Computed values

Na₄Dy₃TmSe₈ (R3̄m) was studied in r²SCAN+rVV10, where its distance between the nearest thulium and selenium atoms equals 2.83 Å, its distance between the nearest dysprosium and selenium atoms equals 2.85 Å and its distance between the nearest sodium and selenium atoms equals 2.99 Å.
Within r²SCAN+rVV10, Ba₆Pd₂As (C2/m) is found to have a distance between the nearest barium and palladium atoms of 3.12 Å and a distance between the nearest barium and arsenic atoms of 3.21 Å.
Within DFT (r2SCAN), Li₃DyEr₂S₆ (C2/m) is found to have a distance between the nearest erbium and sulfur atoms of 2.70 Å, a distance between the nearest lithium and sulfur atoms of 2.70 Å and a distance between the nearest dysprosium and sulfur atoms of 2.72 Å.
Within DFT (r2SCAN), Zr₄Si₃Sb₅ (P4̄m2) is found to have a distance between the nearest silicon and antimony atoms of 2.72 Å, a shortest Si–Si distance of 2.72 Å, a distance between the nearest zirconium and silicon atoms of 2.85 Å and a distance between the nearest zirconium and antimony atoms of 2.94 Å.
Ce₂AgBr₈ (C2/m) was studied in r²SCAN+rVV10, where its distance between the nearest silver and bromine atoms equals 2.70 Å and its distance between the nearest cerium and bromine atoms equals 2.89 Å.
Within DFT (r2SCAN), K₂NdP₅O₁₅ (Cc) is found to have a distance between the nearest phosphorus and oxygen atoms of 1.47 Å, a distance between the nearest neodymium and oxygen atoms of 2.35 Å and a distance between the nearest potassium and oxygen atoms of 2.63 Å.
Within r²SCAN+U, Na₂TlPuI₆ (R3) is found to have a distance between the nearest plutonium and iodine atoms of 3.12 Å, a distance between the nearest sodium and iodine atoms of 3.19 Å and a distance between the nearest thallium and iodine atoms of 3.42 Å.
YZnAl (Pnma) was studied in DFT (r2SCAN), where its distance between the nearest zinc and aluminum atoms equals 2.58 Å and its distance between the nearest yttrium and zinc atoms equals 3.05 Å.
Within DFT (r2SCAN), NaLi3MnH6 (R-3m) is found to have a distance between the nearest manganese and hydrogen atoms of 1.67 Å, a distance between the nearest lithium and hydrogen atoms of 2.01 Å and a distance between the nearest sodium and hydrogen atoms of 2.49 Å.
Within DFT (r2SCAN), CaIr₄As₁₂ (Im3̄) is found to have a distance between the nearest iridium and arsenic atoms of 2.47 Å and a distance between the nearest calcium and arsenic atoms of 3.22 Å.
KGeVTe₃ (P2₁/m) was studied in r²SCAN+rVV10, where its distance between the nearest germanium and tellurium atoms equals 2.64 Å, its distance between the nearest vanadium and tellurium atoms equals 2.65 Å and its distance between the nearest potassium and germanium atoms equals 3.39 Å.
Within DFT (r2SCAN), YMg₅Au₆ (P2/m) is found to have a distance between the nearest magnesium and gold atoms of 2.79 Å and a distance between the nearest yttrium and gold atoms of 2.95 Å.